{"compound": "Al4CO4", "space_group": "Cmc21, orthorhombic", "system": "+1% (001) biaxial strain, out-of-plane dimension fixed", "method": "HSE06", "calculated direct gap Eg,dir [eV]": 5.218}
{"compound": "Lu5ScWO12", "space_group": "P1", "method": "PBEsol", "calculated direct gap Eg,dir [eV]": 2.850}